TiN (space group Fm3̄m), (111) equi-biaxial tensile straining with free Poisson relaxation perpendicular to the plane by r²SCAN → separation of the titanium–nitrogen neighbours most extended by the load when biaxially strained by 0% 2.116 Å, separation of the titanium–nitrogen neighbours most extended by the load when biaxially strained by 0.8% 2.123 Å, separation of the titanium–nitrogen neighbours most extended by the load when biaxially strained by 2% 2.135 Å, separation of the titanium–nitrogen neighbours most extended by the load when biaxially strained by 4% 2.156 Å, separation of the titanium–nitrogen neighbours most extended by the load when biaxially strained by 6% 2.176 Å, separation of the titanium–nitrogen neighbours most extended by the load when biaxially strained by 8% 2.198 Å
SiBCN (amorphous, 8 at% H, model formula Si₂₈B₂₄N₅₄C₈H₁₀), reaction Si-N + HF → Si-F + H-N of one molecule with one Si-N bond, one bond chosen as representative, 1.78 Å long, coordination 4 N at the attacked Si and 3 Si at the leaving N, angles to the bond at that N 111° and 122° by transition-state theory on r²SCAN+rVV10 (remark: not checked against measurements; the glass is a bond-switching model; this glass's gap and easiest reactions may be those of defects; no tunnelling or back reaction) → log10(k/s⁻¹) at 400 °C, with the molecule already next to the bond 2.7, log10 of the reaction rate per bond in s⁻¹ at 400 °C, in equilibrium with the gas at 1 bar -1.0, log10(k/s⁻¹) at 900 °C, with the molecule already next to the bond 7.0, log10 of the reaction rate per bond in s⁻¹ at 900 °C, in equilibrium with the gas at 1 bar 1.7
Al₃Sc (space group Pm3̄m), nickel diffusion by exchange with a vacancy, Al-site substitutional–vacancy pair, vacancy also on the Al site by RPBE on r²SCAN geometries (remark: not checked against measurements) → solute–vacancy binding energy (positive = attractive) -0.10 eV
K–Ca pair (neutral atoms, isolated), lowest-energy electronic solution found, classical scattering integral over the repulsive part of the pair potential, energy as ECM by scalar-relativistic r²SCAN (remark: not checked against measurements) → momentum transfer cross-section σmt at a collision energy of 100 eV 3.74 Å², momentum transfer cross-section σmt at a collision energy of 300 eV 2.04 Å², momentum transfer cross-section σmt at a collision energy of 1000 eV 0.950 Å², momentum transfer cross-section σmt at a collision energy of 3000 eV 0.416 Å²
the gas-phase reaction Ti(NMe2)4 + H2O → Ti(NMe2)3(OH) + HNMe2 by PBE0-D3(BJ) (remark: not checked against measurements; the barrier from the reactants' complex may be much higher) → enthalpy of activation, ΔH‡, at T = 298 K for a single step, with separated reactants as the zero of enthalpy -0.7 kJ mol⁻¹, activation entropy at 298 K and 1 bar for a single step, relative to separated reactants -164 J/(mol K)
gas-phase reaction Ir(EtCp)(chd) → Ir(chd) + EtCp, chd: 1,3-cyclohexadiene by a collision-limit estimate on PBE0-D3(BJ) with Lindemann falloff (remark: not checked against measurements) → log10 of the upper-bound rate coefficient in s⁻¹ (300 °C, 100 Pa N₂ buffer gas) -25.8
amorphous Al₂O₃ surface with an OH density of 7.2 nm⁻², reaction O-H* + WCl5 → O-WCl4* + HCl at a full inhibitor layer of acetylacetone (enol) (bound by Hacac + OH* → C5H7O2* + H2O; 3.6 per nm²), supercell area of 1.11 nm² by r²SCAN+rVV10 (remark: a surface atom is drawn up, over an unknown barrier; an unconfirmed saddle; one patch of a glass that a learned potential made; the slab has a lower form) → Bader net atomic charge of the reacting O at the saddle point -1.26 e, Bader net atomic charge of the reacting H at the saddle point 0.48 e, Bader net atomic charge of the reacting W at the saddle point 2.39 e, Bader net atomic charge of the reacting Cl at the saddle point -0.48 e
WSi₂ (space group I4/mmm), suspended 0.57 nm diameter [100]-oriented nanowire, wire stoichiometry W₂Si₄, 6 atoms in the 1D unit cell by PBEsol on rescaled r²SCAN geometries (remark: this method missed its lab check on elements' work functions; partly reconstructed from the ideal cut) → WF 4.30 eV
the gas-phase reaction Hf(CH3O)(MeCp)2(CH3) + cyclo[NHSiH2NHSiH2] → Hf(NHSiH2NHSiH2OCH3)(MeCp)2(CH3), second reactant: a molecular model of a silazane ring of two Si; surface modeled: silicon nitride by PW6B95-D3(BJ)//ωB97X-D3(BJ) (remark: not checked against measurements; a structure keeps a stray imaginary mode) → relative enthalpy ΔH of the singlet TS in step 1 of 2 at 298 K (separated reactants as zero) -15.6 kJ mol⁻¹
GaN(101̄0) (clean surface), Mo atom (in Cl2MoO2; bonded to 2 O and 2 Cl, and to N of the surface) of reacted MoO2Cl2 (split into ClMoO2 (on Ga and N) and Cl (on Ga)), adsorbate coverage of 1.01 per nm² by r²SCAN on r²SCAN+rVV10 geometries (remark: other products may be lower) → Bader effective charge of molybdenum in the ground state 2.46 e
Ta at the Cu/TiN coincidence phase boundary with (111) planes facing each other and N-terminated TiN, preferred site, area per solute 0.66 nm², surface cell ratio 4:3, relative rotation 30°, residual TiN strain -2.4% / -2.4% by r²SCAN (remark: an idealized interface, with no sites tried inside the TiN; the two sides sheared, so it depends on the coverage) → d_min(Ta-N) at the Ta solute 1.99 Å, d_min(Ta-Cu) at the Ta solute 2.57 Å, Ta solute charge from Bader analysis 1.94 e, Hirshfeld spin moment of the Ta solute 0.00 μ_B, Voronoi atomic volume of segregated Ta 11.0 Å³
[In(C₂H₃O₂)(OH)(H₂O)₄]+ in water, octahedral, singlet, ligand bound by 1 carboxyl O; ligand, in any protonation state: acetate by ωB97M-V/SMD//B3LYP-D4 with 12 explicit outer waters → total charge on the outer waters from IAO population analysis 0.38 e
zinc-blende SiGe (space group F-43m), interstitial F, an ordered alloy, net spin 0 μB at charge +1 and 1 μB at charge 0 by HSE (remark: the same atoms are lower as another defect; one charge is never the lowest (negative U)) → mass-weighted atomic displacement between the relaxed +1 and 0 charge states 2.83 amu^½ Å, maximum ionic displacement between the +1 and 0 charge states 0.31 Å
RuAl(110) (clean surface), surface Ru atom (bonded to 6 Al and 4 Ru, and to 3 C and Ru of the adsorbate; 0.4 Å above the adsorbate-free surface's top heavy atom) beside reacted (benzene)(1,3-cyclohexadiene)ruthenium (split into C12H13Ru (on Al and Ru) and H (on Ru)), adsorbate coverage of 1.00 per nm² by r²SCAN on r²SCAN+rVV10 geometries (remark: other products may be lower) → Bader effective charge of ruthenium in the ground state -1.07 e, Bader charge on core-ionised Ru, counting the hole's positive charge -1.05 e
a shorted capacitor of polar (Pca21) Hf0.5Zr0.5O2 (001) between Rh(110) electrodes, 8 cation planes thick, ordered alloy, fcc Rh strained to fit the film, abrupt single-domain model, polarization counted from cubic fluorite, polarized from bottom to top, with one O moved from the film's outermost layer into the electrode at the top interface, one per 79 Å², neutral cell by r²SCAN+rVV10 (remark: not checked against measurements) → Bader electron transfer from the defect to the bottom electrode atoms 0.09, defect-induced Bader electron gain of the top electrode's own atoms -0.32, Bader charge of the moved O -0.86 e, depth of the moved O past the electrode's first metal plane 0.77 Å
clean surface of InGaZnO₄ in the amorphous phase, Si atom (bonded to 3 Cl and Si, and to O of the surface) of intact adsorbed Si2Cl6, adsorbate coverage of 0.86 per nm² by r²SCAN ΔSCF on r²SCAN+rVV10 geometries (remark: not checked against measurements; one small patch, and a learned potential made the glass; at best metastable, as a reacted form is lower) → Si 2p3/2 binding energy shift relative to Si bonded to 3 Cl and Si in gas-phase Si₂Cl₆ -0.53 eV, initial-state Si 2p3/2 binding energy shift with respect to Si bound to 3 Cl and another Si in gaseous Si₂Cl₆ 0.55 eV, relaxation contribution to the Si 2p3/2 chemical shift, referenced to silicon bonded to 3 Cl and one Si in the free Si₂Cl₆ molecule -1.08 eV